[r2SCAN meta-GGA] rocksalt YAs, -1.5% isotropic strain within the (001) plane (remark: doubtful): ω_p (basal plane) = 1.931 eV
[r2SCAN meta-GGA] Pt1 Te1 (P63/mmc, no. 194), with the lattice vectors of ZrTe: ω_p (basal plane) = 5.527 eV, ρ_0λ averaged over transport directions = 9.743 10⁻¹⁶ Ω m², in-plane ρλ product = 12.14 10⁻¹⁶ Ω m², ρ_0 × λ (∥ c) = 6.983 10⁻¹⁶ Ω m²